Computed values

We ran GGA-PBEsol on Ta2NbN3 [R32] (remark: doubtful: it includes the strain energy of another functional's geometry) and found that its energy of mixing from TaN and NbN in the P-6m2 structure is -2.811 meV/atom.
We ran PET-OMAD-S (machine-learned potential) on TaNb2N3 [R32] and found that its energy of mixing from TaN and NbN in the P-6m2 structure is -3.532 meV/atom.